Calculated properties

We ran PBE+D3(BJ) on a two-dimensional crystal of rhombohedral BiNbC₂ (space group #160) (1L) and found that its calculated smallest direct gap is 1.741 eV.